r²SCAN gives orthorhombic barium difluoride a shear modulus μ of 21 GPa and an elastic modulus (E) of 56 GPa. Experimentally, BaF2 (cubic, Fm-3m) has a Young's modulus of 65 GPa (polycrystal, 293 K). Experimentally, BaF2 (frankdicksonite, Fm-3m) has a shear modulus of 25.1 GPa (298 K). r2SCAN+rVV10 gives HfOS (hafnium oxysulfide) [#198] a shear modulus μ of 66 GPa and an elastic modulus (E) of 173 GPa. r²SCAN predicts that jadeite (NaAlSi2O6) [C2/c] has a shear modulus μ of 88 GPa and an elastic modulus (E) of 219 GPa. Measurements on NaAlSi2O6 (C2/c) find a shear modulus of 84 GPa (clinopyroxene). r2SCAN+U predicts that Al2VO5 [C2/c] has a shear modulus μ of 74 GPa and an elastic modulus (E) of 185 GPa. r²SCAN predicts that cubic lead(II) zirconate [#221] has a shear modulus μ of 85 GPa and an elastic modulus (E) of 219 GPa. r2SCAN+U predicts that Ga4VO8 [C2/m] has a shear modulus μ of 81 GPa and an elastic modulus (E) of 210 GPa. r2SCAN+rVV10 predicts that ordered MgSe0.8S0.2 [#71] has a shear modulus μ of 50 GPa and an elastic modulus (E) of 121 GPa. r²SCAN predicts that MgGa [#88] has a shear modulus μ of 23 GPa and an elastic modulus (E) of 61 GPa. r²SCAN gives Zr2Ge [#140] a shear modulus μ of 89 GPa and an elastic modulus (E) of 217 GPa. r²SCAN gives Co3InC [#221] a shear modulus μ of 107 GPa and an elastic modulus (E) of 274 GPa. r²SCAN gives CrB-type vanadium monoboride a shear modulus μ of 247 GPa and an elastic modulus (E) of 577 GPa. r²SCAN predicts that Na2Zn2O3 [#96] has a shear modulus μ of 33 GPa and an elastic modulus (E) of 87 GPa. r2SCAN+rVV10 predicts that MgGa2Te4 [#82] has a shear modulus μ of 17 GPa and an elastic modulus (E) of 44 GPa. r2SCAN+U+rVV10 predicts that VO(OH)2 (oxovanadium(IV) hydroxide) [#15] has a shear modulus μ of 49 GPa and an elastic modulus (E) of 122 GPa. r2SCAN+rVV10 gives YAsS4 [#2] a shear modulus μ of 13 GPa and an elastic modulus (E) of 32 GPa. r²SCAN predicts that ZrMnPt6 [#123] has a shear modulus μ of 94 GPa and an elastic modulus (E) of 247 GPa. r2SCAN+rVV10 predicts that CaLu2Te4 [P2/m] has a shear modulus μ of 26 GPa and an elastic modulus (E) of 64 GPa. r²SCAN predicts that Co3ZnGa2 [#191] has a shear modulus μ of 60 GPa and an elastic modulus (E) of 156 GPa. r2SCAN+U+rVV10 gives Pb2V2O7 [P21/c] a shear modulus μ of 23 GPa and an elastic modulus (E) of 60 GPa. r²SCAN predicts that Ni2Rh [#139] has a shear modulus μ of 112 GPa and an elastic modulus (E) of 289 GPa. r²SCAN predicts that Ag2Au3 [P4/m] has a shear modulus μ of 28 GPa and an elastic modulus (E) of 79 GPa. r2SCAN+rVV10 predicts that Ba2Mg3H10 [C2/m] has a shear modulus μ of 29 GPa and an elastic modulus (E) of 71 GPa. r2SCAN+U predicts that CsNa2FeO3 [#63] has a shear modulus μ of 32 GPa and an elastic modulus (E) of 80 GPa. r2SCAN+rVV10 predicts that CuGaGeS4 [#82] has a shear modulus μ of 35 GPa and an elastic modulus (E) of 86 GPa.